Formula & Space group & Case & Method & Remark & Result \\
\hline
amorphous Ga-Zn oxide (Ga:Zn = 2:1) & - & O atom (bonded to 3 Ga; 3.98 Å from the defect) at an O vacancy (charge 0; the missing O was bonded to 3 Ga; nearest metals Ga at 1.4 Å, Ga at 1.5 Å, Ga at 2.8 Å, Ga at 3.4 Å and Ga at 3.6 Å) & HSE06 on r2SCAN geometries & such values missed their lab check; a learned potential made the glass; includes a lasting rearrangement of the glass & ¹⁷O C_Q 5.66 MHz \\
α-cristobalite SiO2(101) with 4.9 Cl per nm² & - & etch step (*O)3SiCl + HF(g) + NH3(g) → (*O)2SiClF + *OH + NH3(g) (HF breaking the Si-O back bond, with NH3 as the proton's relay), 1.63 nm² cell & HSE06-D3(BJ)//r2SCAN+rVV10 with a ωB97M-V cluster correction & not checked against measurements; a better way to the gas may need less & E$_{des}$ of the gaseous product 0.59 eV \\
β-Ga$_{2}$O$_{3}$ & C2/m & gallium-site lithium (Li$_{\mathrm{Ga}}$), charge +1, spin 3/2, on the Ga site with 4 O at a mean 1.84 Å, about Cs symmetry, nucleus: Ga with 4 O at 1.82 to 1.89 Å, 3.54 Å from the atom with the most spin, mean of 2 alike & DD-PBE0 on HSE06 geometries & the ground state is unsure; the sign means little, as η is near 1 & nuclear quadrupole coupling constant (NQCC) of gallium-69 -24.0 MHz \\
Y-doped polar orthorhombic HfO$_{2}$ (Pca2₁) with Y on 12.5% of cation sites, compensating vacancies on 3.12% of O sites, and the dopants filling adjacent cation planes normal to b in turn & - & no external stress, supercell composition Hf$_{28}$Y$_{4}$O$_{62}$ & HSE06 & not checked against measurements & bulk modulus (Voigt–Reuss–Hill average) 202 GPa; Hill shear modulus, G$_{H}$ 97 GPa \\
the reaction Al(N(CH3)2)2* + Ti(CH3)Cl3* → Al(N(CH3)2)2Cl* + Ti(CH3)Cl2* on Al-terminated Al3Ti(110) & - & - & RPBE//rev-vdW-DF2 & - & barrier height from the separately adsorbed reactants 0.82 eV \\
gaseous Cu(acac)(N2) & - & name: (acetylacetonato)(dinitrogen)copper & binary-encounter-Bethe (BEB) theory on G0W0 levels//ωB97X-D3(BJ) & not checked against measurements & k$_{iz}$ (Maxwellian, T$_{e}$ = 2 eV) 6.9e-16 m³/s; k$_{iz}$ (Maxwellian, T$_{e}$ = 3 eV) 4.7e-15 m³/s; k$_{iz}$ (Maxwellian, T$_{e}$ = 5 eV) 2.8e-14 m³/s; k$_{iz}$ (Maxwellian, T$_{e}$ = 10 eV) 1.4e-13 m³/s \\
reaction Pt(Cp)* + H* → Pt* + CpH* on Pt(111) & - & - & r2SCAN+rVV10//rev-vdW-DF2 & this method puts whole depositions too far uphill & energy of reaction with all species adsorbed separately 0.11 eV \\
o-phase Hf$_{0.5}$Zr$_{0.5}$O$_{2}$(100) on an amorphous Al$_{2}$O$_{3}$ layer & - & Al atom (bonded to 6 O at 1.86 to 2.06 Å; bonded to the added O; 2.4 Å into the amorphous Al2O3 from the interface) at interstitial O (charge -2; 3.4 Å into the amorphous Al2O3 from the interface) in a stack & HSE06 ΔSCF & atoms' shifts narrowly missed their lab check; one small model of the interface; the alloy is an ordered stand-in; includes a wider rearrangement of the stack; a lower structure may be missing; the frozen core made Al's shifts 12% off in test molecules & Al 2p core-electron binding energy shift (ΔCEBE), zeroed at the interior average of the amorphous Al$_{2}$O$_{3}$ film without the defect -0.18 eV \\
monoclinic HfO$_{2}$ & P2$_{1}$/c & defect pair of hafnium-site aluminum and hafnium-site yttrium (Al$_{\mathrm{Hf}}$–Y$_{\mathrm{Hf}}$), charge -1, spin 1/2, about C1 symmetry, nucleus: Hf with 7 O at 2.03 to 2.28 Å, 3.71 Å from the atom with the most spin & PBEsol on HSE06 geometries & this charge is never the stable one; the isotropic part lacks core polarization & ¹⁷⁷Hf Fermi contact hyperfine interaction -5.40 MHz; dipolar ¹⁷⁷Hf hyperfine coupling constant T (A∥ = a$_{iso}$ + 2T) 1.04 MHz \\
reaction Hf(N(CH3)2)3(Cp)* → Hf(cyclo[CCHCHCHCH])(N(CH3)2)3* + H* on Si-terminated HfSi(210) (axes b < c < a) & - & - & harmonic transition-state theory on optB88-vdW//rev-vdW-DF2 & the same calculation in rev-vdW-DF2 missed its lab check on barriers & log10 of the forward rate constant in s⁻¹ at 200 °C 5.7; log10 of the forward rate constant in s⁻¹ at 300 °C 7.0; log10 of the forward rate constant in s⁻¹ at 400 °C 7.8; log10 of the reaction probability per gas-surface collision at 300 °C 0.0 \\
clean As-terminated Si(001)-(2×1) & - & reaction Ga (adatom) + As (top layer) → Ga (top layer) + As (adatom) (incorporation of an adatom), 2.36 nm² simulation cell & rev-vdW-DF2//r2SCAN+rVV10 & not checked against measurements & E$_{incorp}$ (negative if energetically favourable) 0.35 eV \\
GeO$_{2}$ layer on the (001) surface of germanium & - & O vacancy (charge 0; 0.1 Å into the amorphous GeO2 from the interface; nearest its centre are Ge at 1.4 Å, Ge at 1.5 Å and O at 2.2 Å) in a stack & PBEsol on HSE06 geometries & atoms' shifts narrowly missed their lab check; one small model of the interface & defect-induced initial-state Ge 2p core-level shift for one atom 4.3 Å from the defect center -0.03 eV; defect-induced initial-state Ge 2p binding-energy shift for one atom 4.4 Å from the defect center (lower-valued of 2 site types at that distance) -0.12 eV; defect-induced chemical shift of the germanium 2p binding energy (initial state, one atom, higher-valued of 2 environments at 4.4 Å from the defect centre) -0.06 eV \\
SiHI2 adsorbed on Ru/Si-terminated CsCl-type RuSi(110) precovered with 12.3 F per nm² & - & 0.97 nm² cell & optB88-vdW//rev-vdW-DF2 & the same calculation in rev-vdW-DF2 missed its lab check on clean surfaces; the surface itself rearranges; the layer rearranges into a lower form than its reference; the layer has a lower arrangement that the search missed; may include a further rebuilding of the surface & formation energy relative to HI(g), SiH$_{4}$(g) and H$_{2}$(g) -2.51 eV \\
one Re atom on free-standing monolayer 1H-WS2 with two neighbouring empty S columns & - & - & HSE06+rVV10 on r2SCAN+rVV10 geometries & not checked against measurements; a trap on the path costs more to leave; leaving the opening costs more & cross-layer diffusion barrier starting at the landing site 1.54 eV \\
InAlP$_{2}$ & P-4m2 & magnesium interstitial defect (Mg$_{\mathrm{i}}$) & DD-RSH-CAM & - & d$_{NN}$(Mg–P) at q = +2 2.44 Å \\
elementary step Al(CH$_{3}$)$_{2}$Cl* → Al(CH$_{3}$)$_{2}$* + Cl* on RhAl(110) (Al/Rh termination, CH$_{2}$CHCH$_{2}$ precoverage 3.0 nm⁻²) & - & periodic surface cell of 1.01 square nanometres & RPBE//rev-vdW-DF2 & - & activation barrier relative to the adsorbed reactant 0.80 eV; E$_{TS}$ relative to the gas-phase reactant 0.85 eV; transition-state energy relative to that on the clean surface, both referenced to the gas phase 1.27 eV \\
Al(CH3CH(CH2)CH3)2(iPr-amd) adsorbed on Al-terminated Ni2Al3(10-11) & - & iPr-amd: N,N'-diisopropylacetamidinate & detailed balance with unit sticking on rev-vdW-DF2 & this method missed its lab check on binding energies; some starts fell apart, so it may be short-lived & log10 of the desorption rate constant in s⁻¹ at 200 °C 4.9; log10 of the desorption rate constant in s⁻¹ at 300 °C 7.8; log10 of the desorption rate constant in s⁻¹ at 400 °C 9.9 \\
single Br atom with free-standing graphene containing one Stone-Wales defect & - & - & RPBE-D3(0) on r2SCAN+rVV10 geometries & r2SCAN+rVV10 missed the one such barrier measured; bonds of the sheet break open; partly strain, at r2SCAN+rVV10's lattice constant & E$_{TS}$ for permeation (relative to the free atom) 6.62 eV; energy relative to ½ Br$_{2}$ at the transition state for passing through 7.74 eV; E$_{TS}$ for crossing the sheet vs an adatom on the pristine sheet 7.42 eV \\
gas-phase dissociative ionization e⁻ + BMe3(SMe2) → BMe3⁺ + Me2S + 2 e⁻ & - & - & r2SCAN-D4//ωB97X-D3(BJ) & not checked against measurements & thermodynamic threshold (T = 0 K) 9.80 eV \\
Ir(EtCp)(chd) adsorbed on Ir(211) precovered with 7.7 NH per nm² & - & 1.82 nm² cell, chd: 1,3-cyclohexadiene & RPBE//rev-vdW-DF2 & the same calculation in rev-vdW-DF2 missed its lab check on clean surfaces; an adsorbate's ring lies on the surface, and has nearly left its metal; it binds differently on the clean surface & change in adsorption energy relative to the clean surface (positive = weaker binding) 3.95 eV \\
Si₂Ge≡Ge• centre near the SiO$_{2}$/relaxed Si$_{0.5}$Ge$_{0.5}$(001) interface & - & 0.9 Å into the Si0.5Ge0.5 from interface 1, total charge 0, reaction: Ge-H + HF → Ge-F + H2 & RPBE & one path at one site in one model; not checked against measurements & energy of the initial state with respect to a lone neutral passivated site and a free HF molecule 0.17 eV; energy of the transition state with respect to a lone neutral passivated site and a free HF molecule 1.91 eV; FS energy vs. lone neutral passivated center and HF(g) 1.02 eV; reaction energy at infinite separation of reactants and products -0.21 eV \\
ZnO & - & defect pair of zinc-site indium and oxygen-site nitrogen (In$_{\mathrm{Zn}}$–N$_{\mathrm{O}}$), charge +1, spin 1/2, about C1 symmetry, nucleus: Zn with 3 O at 1.93 to 1.96 Å and 1 N at 2.12 Å, 2.12 Å from the atom with the most spin & HSE06 & - & quadrupole coupling constant of ⁶⁷Zn 36.2 MHz; η$_{EFG}$ 0.26; Voronoi spin population of the atom 0.064 electrons; atomic s spin population ρ$_{s}$ (PAW sphere) -0.005 electrons; local p-channel spin population (PAW-sphere projection) 0.027 electrons; atomic d spin population ρ$_{d}$ (PAW sphere) 0.040 electrons \\
a-InGaZnO (In:Ga:Zn = 1:3:6) & - & O atom (bonded to 2 In and 2 Zn; 2.44 Å from the defect) at interstitial H (charge -1; as a hydroxyl; nearest metals Zn at 2.6 Å, Zn at 2.6 Å, Zn at 2.6 Å, Ga at 2.7 Å and Zn at 2.7 Å) & HSE06 on r2SCAN geometries & such values missed their lab check; a learned potential made the glass; metals trap two of the electrons, and in HSE06 such forms are almost never as stable as charge +1; includes a lasting rearrangement of the glass & ¹⁷O C_Q 3.99 MHz \\
Co atom dissolved interstitially in amorphous MgSiO$_{3}$ & - & defect charge +1, ensemble average over cells & r²SCAN & a learned potential made the glass & Bader atomic charge of Co at the TS of the hop 0.74 e; M$_{tot}$ at the migration TS 2 μ_B; nearest-neighbor distance of Co at the transition state of migration 1.91 Å; network deformation energy of the glass in the activated state of the diffusion hop 0.68 eV \\
dissociation of [Ce(H$_{2}$PO$_{4}$)$_{2}$(H$_{2}$O)$_{6}$]⁺ into [Ce(HPO$_{4}$)(H$_{2}$PO$_{4}$)(H$_{2}$O)$_{4}$], 2 H$_{2}$O and H⁺ in aqueous solution & - & ligand, in any protonation state: phosphate & ωB97M-V/SMD//B3LYP-D4 with no outer waters and a literature proton hydration energy & this method missed its lab check; the method's mean absolute error on like measurements is 4.1 log units & ionisation constant pKa at 25 °C 2.5; standard reaction Gibbs energy at 25 °C 14.2 kJ mol⁻¹ \\
AlN & - & aluminum-site tungsten (W$_{\mathrm{Al}}$), charge +1, spin 1, about C3v symmetry, nucleus: Al with 4 N at 1.89 to 1.91 Å, 3.26 Å from the atom with the most spin, mean of 3 alike & r2SCAN on HSE06 geometries & the sign means little, as η is near 1 & ²⁷Al quadrupolar coupling constant -1.64 MHz \\
a-InGaZnO (In:Ga:Zn = 2:1:2) & - & In atom (with a share of the trapped electrons; neighbours O at 2.15, 2.18, 2.26, 2.28 and 2.41 Å; nearest metal In at 2.98 Å; 2.29 Å from the defect) at an O vacancy holding one H (charge -1; as H on metal; the missing O was bonded to 3 In and 1 Zn; nearest metals In at 1.8 Å, In at 2.2 Å, Zn at 2.2 Å, In at 2.3 Å and Zn at 3.7 Å) & r2SCAN ΔSCF & not checked against measurements; a learned potential made the glass; it may ionize in a larger cell; metals trap two of the electrons, and in HSE06 such forms are almost never as stable as charge +1; without the cell's charged background, about 0.2 eV higher per unit of positive charge & XPS chemical shift ΔE$_{b}$ of the In 3d level relative to its mean in the defect-free film -0.27 eV \\
InGaZnO$_{4}$ (amorphous) & - & interstitial H (charge 0; as H on metal; nearest metals Zn at 1.7 Å, In at 1.9 Å, Ga at 2.8 Å, Zn at 2.8 Å and In at 2.9 Å) & HSE06 & not checked against measurements; a learned potential made the glass; the structure isn't a minimum in HSE06 & energy relative to the mean of the two neighbouring charge states, positive if this form is never stable, counting only the hydride at -1 2.24 eV \\
the aqueous cleavage of the Si-O bond of SiF3-OHf(OH)3 (a cluster model of a silicate of Hf) by HF with H3O⁺ & - & 3 further explicit waters, etchant at 1 mol/L, its parts already together, associative path & ωB97M-V/C-PCM//B3LYP-D4 & this method missed its lab check; includes the metal's uptake of water; the metal may hold too few waters; forms with a further bridge, which can be much lower, were left out & Gibbs free energy of association of the separated reactants into the reactant complex at 25 °C -105.7 kJ mol⁻¹; Gibbs free energy of the first transition state (Si-F bond formation) relative to the separated reactants at 25 °C -64.1 kJ mol⁻¹; free energy of intermediate 1 (adduct) at 25 °C with respect to the separated reactants -102.2 kJ mol⁻¹; Gibbs free energy change from the isolated reactants to the second transition state (involving 2 H transfers) at 25 °C -66.5 kJ mol⁻¹; Gibbs energy ΔG of the 2nd intermediate (addition complex) relative to the infinitely separated reactants at 25 °C -76.0 kJ mol⁻¹; G(TS3, Si-O forming) − G(separated reactants) at 25 °C -68.3 kJ mol⁻¹ \\
As2Se3 & C2/m & Ag on As's site, on the 4i site with 6 Se neighbours at a mean 2.68 Å & r2SCAN+rVV10 with HSE06 band edges & a charge may not be stable; a further charge may be stable; this method missed its lab check & lower end of the stable charge-state range -4 e \\
aqueous-phase complexation reaction Ru(OH)$_{4}$(H$_{2}$O)$_{2}$ + C$_{3}$H$_{4}$O$_{4}$ ⇌ RuO(C$_{3}$H$_{2}$O$_{4}$)(H$_{2}$O)$_{3}$ + 2 H$_{2}$O & - & ligand, in any protonation state: malonate & PBE0-D3(BJ)/SMD//B3LYP-D4 with no outer waters & not checked against measurements, and ωB97M-V/SMD's mean absolute error on binding constants is 9.3 log units & logarithm of the equilibrium constant (log_10 K) at 25 °C 10.4 \\
layered hexagonal (held flat) AlN with Mg on 16.7% of the cation sites and Ti on 16.7% of the cation sites & - & clamped to the wurtzite phase's (0001) plane at -3% biaxial strain, one quasi-random Al32Mg8Ti8N48 cell & r2SCAN+rVV10 & - & effective coordination number around N 3.3; mean bond length at N sites 1.802 Å \\